DFT results

Compound & Symmetry & Theory & Remark & Heat of formation [eV per atom] \\
\hline
AuHfZn4 & P6/mmm & HSE & doubtful: it includes the strain energy of another functional's geometry & -0.21 \\
SnTa2 & I4/mmm & rSCAN & doubtful: it includes the strain energy of another functional's geometry & -0.04 \\
GeRb2Se4Zn & I-42m & HSE & - & -0.92 \\
Hf2NbO8Sc & I-4 & HSE & - & -3.38 \\
BaAs2 & P21/m & GGA-PBEsol & - & -0.80 \\
AsAuLa & P63/mmc & PET-MAD-S 1.6 (machine-learned potential) & - & -1.12 \\
CaGeSiZn2 & Cmcm & HSE & - & -0.31 \\
HfS2SnTe2 & P3m1 & vdW-DF & - & -0.67 \\
Br2Cl2ORbV & C2 & WC & doubtful: it includes the strain energy of another functional's geometry & -1.54 \\
CuTiZr2 & P4/mmm & WC & - & -0.07 \\
Cd4Mg2STe5 & P3m1 & LDA & - & -0.58 \\
BaCaF6Sr & Imm2 & SevenNet-0 (machine-learned potential) & - & -3.87 \\
IrMoTa2 & Fm-3m & r²SCAN & - & -0.44 \\
CdMg2S2Se2Zn & Cm & r2SCAN+D3(BJ)-ATM & doubtful: it includes the strain energy of another functional's geometry & -1.21 \\
CoCu2Sn2 & P-6m2 & HSE & - & 0.05 \\
Mg2SSe & I-42d & PET-OMAD-S (machine-learned potential) & - & -1.31 \\
GeNbSiV & Pmm2 & GGA-PBEsol & - & -0.31 \\
WOBr2I2 & C2/m & rVV10 & - & -1.10 \\
AgInLaMg4 & P4/mmm & HSE & - & -0.25 \\
Pb2GeSi7 & R3m & HSE & doubtful: it includes the strain energy of another functional's geometry & 0.27 \\
SrMgAg2Si2 & P-3m1 & r2SCAN+SOC & - & -0.22 \\
BaCaO4Sr2 & P4/mmm & r2SCAN+D3(BJ)-ATM & - & -2.94 \\
Au2SbTl & Pm & r2SCAN+D3(BJ) & doubtful: it includes the strain energy of another functional's geometry & -0.01 \\
Ge2W & P6222 & GGA-PBEsol & - & 0.05 \\
Na2Li2TiO4 & C2/m & r²SCAN & - & -2.46 \\
AlIn2NP2 & P3m1 & r²SCAN & - & -0.17 \\
PtRh4Ti5 & P4/mmm & OFR2 & - & -0.75 \\
Ag3AlIn2Te6 & C2 & HSE & - & -0.43 \\
NPTi2 & P63/mmc & PET-OMat-S (machine-learned potential) & - & -1.44 \\
Au2KNaTe2 & Amm2 & MACE-MPA-0+D3(BJ) (machine-learned potential) & doubtful: it relaxed to a cell whose proportions differ from the given one's by over 8% & -0.50 \\
AgNO4Zn & I-4 & RPA@r2SCAN & - & -0.36 \\
InGaAl4P2As4 & Cm & GGA-PBEsol & - & -0.40 \\